Calculated properties

α-cristobalite SiO2(101) with 4.9 single silanols per nm², band of the Si-O stretch of OH bonded to Si (mixed with the bend of OH bonded to Hf and Si; bend of OH bonded to Si; the higher in wavenumber of 2 such; one mode per cell) at the reacting site after the step Hf-O-H* + SiH3(NiPr2) → Hf-O-SiH3* + HNiPr2 (earlier: HfCl4 binds at O-H and loses Cl as HCl, then H2O replaces the grafted group's Cl with OH, releasing HCl (three times)), 1.6 nm² cell; PBEsol (remark: the product may have lower forms); mean length of the stretching bonds 1.621 Å
adsorbate-free W(110), band of the symmetric C-H stretch of CH2 bonded to C and Ru (2 modes per cell) at the reacting site after the step Ru(dmbd)(CO)3 → Ru(dmbd)(CO)2* + CO* (dmbd = 2,3-dimethylbutadiene), cell area 1.1 nm²; PBEsol (remark: the product may have lower forms); mean length of the stretching bonds 1.096 Å
clean Si(001)-2×1, band of the antisymmetric Ge-H stretch of GeH2 bonded to Ge (one mode per cell) at the reacting site after the step Ge2H6(g) → Ge2H5* + H* (at neighbouring atoms of two dimers in one row (bare Si and bare Ge)), 2.4 nm² cell; r²SCAN+rVV10 (remark: the product may have lower forms); mean length of the stretching bonds 1.526 Å; Cartesian force constant between the bond's two atoms (along the bond) 16.4 eV/Å²
Ir(111), with a quarter layer of O in fcc hollows (2×2), band of the symmetric Pt-C stretch of CH3 bonded to Pt (one mode per cell) at the reacting site after the step Pt(MeCp)Me3 → C9H15Pt* + H* (Pt(MeCp)Me3 dissociates at a C-H bond of the ring's methyl), 1.0 nm² cell; PBEsol (remark: the product may have lower forms); mean length of the stretching bonds 2.046 Å
adsorbate-free Rh(111), band of the C-H stretch of CH2 bonded to C and two Rh (the lower in wavenumber of 2 such; one mode per cell) at the reacting site before the step Et* + H* → C2H6 (earlier: C2H6 dissociates at a bond to H), cell area 1.0 nm²; rev-vdW-DF2; mean length of the stretching bonds 1.167 Å
amorphous InGaZnO4 with 6.9 OH per nm², band of the antisymmetric W-F stretch of F bonded to W (mixed with the W-O stretch of OH bonded to Ga and W; the lower in wavenumber of 2 such; one mode per cell) at the reacting site after the step O-WF5* + H2O → O-WF4(OH)* + HF (earlier: WF6 binds at O-H and loses F as HF), 1.2 nm² cell; r²SCAN+rVV10 (remark: one small patch, and a learned potential made the glass; the product may have lower forms); mean length of the stretching bonds 1.925 Å; Cartesian force constant between the bond's two atoms (along the bond) 15.8 eV/Å²; share of the named motion in the band 37 %
adsorbate-free Ru(0001), band of the Si-C stretch of CH3 bonded to Si (mixed with the rock of CH3 bonded to Si; the higher in wavenumber of 2 such; one mode per cell) at the reacting site after the step SiMe3* → SiMe2* + Me* (earlier: SiMe3(NMe2) dissociates at its bond to NMe2), cell area 1.0 nm²; rev-vdW-DF2 (remark: the product may have lower forms); mean length of the stretching bonds 1.908 Å
hydroxylated (0001) surface of α-Al2O3 at a bridging OH coverage of 15.3 nm⁻², band of the Al-O stretch of OH bonded to two Al and Zn (one mode per cell) at the reacting site after the step O-SiMe3* + ZnEt2 → O-ZnEt* + SiMe3Et (earlier: SiMe3(NMe2) binds at O-H and loses NMe2 as HNMe2), cell area 1.4 nm²; PBEsol (remark: another conformer than in r2SCAN+rVV10; the product may have lower forms); mean length of the stretching bonds 1.829 Å
adsorbate-free Pt(111), band of the antisymmetric Ru-O stretch of O bonded to Pt and Ru (one mode per cell) at the reacting site after the step RuO4 → RuO3* + O*, cell area 1.1 nm²; rev-vdW-DF2 (remark: the product may have lower forms); mean length of the stretching bonds 1.792 Å
(-111)-oriented monoclinic HfO2 with a bare surface, band of the Si-Cl stretch of Cl bonded to Hf and Si (mixed with the symmetric Si-Cl stretch of Cl bonded to Si; skeletal bend at Si bonded to three Cl and O; one mode per cell) at the reacting site after the step SiCl4 → SiCl3* + Cl*, cell area 1.3 nm²; r²SCAN+rVV10 (remark: the product may have lower forms); mean length of the stretching bonds 2.084 Å; Cartesian force constant between the bond's two atoms (along the bond) 11.1 eV/Å²; share of the named motion in the band 42 %
clean p(2×2)-reconstructed Ge(100) surface with asymmetric dimers, band of the C-H stretch of CH2 bonded to C and N (the higher in wavenumber of 2 such; one mode per cell) at the reacting site after the step Hf(NEtMe)4 → Hf(NEtMe)3* + NEtMe*, cell area 1.3 nm²; PBEsol (remark: another conformer than in r2SCAN+rVV10; the product may have lower forms); mean length of the stretching bonds 1.109 Å
NH2/NH-terminated β-Si3N4(0001) (6.0 NH2 nm⁻², 6.0 NH nm⁻²), band of the Si-N stretch of NH2 bonded to Si (mixed with the motion of the slab's own bonds; the higher in wavenumber of 2 such; 2 modes per cell) at the reacting site before the step N-H* + N-Hf(NH2)3* → (N)2Hf(NH2)2* + NH3 (earlier: HfCl4 binds at N-H and loses Cl as HCl, then NH3 replaces the grafted group's Cl with NH2, releasing HCl (three times)), cell area 1.5 nm²; PBEsol; mean length of the stretching bonds 1.732 Å
H:Si0.5Ge0.5(100)-2×1 with both atoms of every dimer singly H-terminated, band of the Ge-H stretch of GeH bonded to three Si (one mode per cell) at the reacting site after the step Si-H* + Hf(NEtMe)4 → Si-Hf(NEtMe)3* + HNEtMe, cell area 1.2 nm²; r²SCAN+rVV10 (remark: one random arrangement of the alloy; the product may have lower forms); mean length of the stretching bonds 1.545 Å; Cartesian force constant between the bond's two atoms (along the bond) 14.5 eV/Å²
adsorbate-free Al(111), band of the Al-Si stretch of Si bonded to Al and three C (mixed with the motion of the slab's own bonds; 2 modes per cell) at the reacting site before the step SiMe3* → SiMe2* + Me* (earlier: SiMe3(NMe2) dissociates at its bond to NMe2), cell area 1.1 nm²; PBEsol; mean length of the stretching bonds 2.532 Å